Simulation summary

Crystal & Symmetry & Case & Method & Result \\
\hline
trigonal Cs2AgIrCl6 (cesium silver iridium chloride) & No. 164 & - & PBEsol & lowest ω$_{opt}$(Γ) (< 0 if imaginary) 41.84 cm-1; direction-averaged optical dielectric constant 3.293; static refractive index n(0) averaged over directions 1.815; optical birefringence (extraordinary minus ordinary) 0.110 \\
Mg$_2$Zn$_2$S$_3$Te & Amm2 & under 4 GPa & PET-OMat-S (machine-learned potential) & cell volume per atom 22 Å3/atom \\
YScAl4 & F-43m & - & HSE06 & lowest ω$_{opt}$(Γ) (< 0 if imaginary) 183.7 cm-1 \\
Zn-Al compound Zn$_3$Al & P6$_3$/mmc & - & PBEsol+SOC & calculated VBM–CBM gap 0.0 eV \\
SrAlGaB$_2$O$_7$ & R3 & (0001) plane strained biaxially by -3% & HSE06 & a-axis length 4.771 angstrom; lattice constant c 25.27 angstrom; ρ 3.180 g/cm3; nearest-neighbor distance averaged over all atoms 1.539 angstrom; shortest B–neighbor distance in the first coordination shell 1.361 angstrom; longest B–neighbour distance in the first coordination sphere 1.362 angstrom \\
magnesium beryllium zinc selenide MgBeZnSe$_3$ & P3m1 & - & r2SCAN & electron effective mass m* 0.18 m0 \\
TiZrIn & I4mm & on the lattice of ScZrIn & r²SCAN+SOC & electronic density of states near the Fermi level (within about 0.2 eV) 0.714 states/eV per atom; ⟨v$_F$⟩ 3.399 10⁵ m/s \\
calcium silver copper silicide CaAgCuSi$_2$ & F222 & - & HSE06 & calculated VBM–CBM gap 0.0 eV \\